First-principles data

decomposition of adsorbed CCO to adsorbed CO and adsorbed atomic carbon on the Ru(10-11) surface
functional: r2SCAN+rVV10//rev-vdW-DF2
remark: the same calculation in rev-vdW-DF2 missed its lab check
activation barrier from the adsorbed reactant: 0.44 eV

the reaction CF3C(O)2CHC(CF3)O* → hfac* + O* on Rh(211), hfac: hexafluoroacetylacetonate
functional: rev-vdW-DF2
remark: this method missed its lab check
activation barrier from the adsorbed reactant: 0.41 eV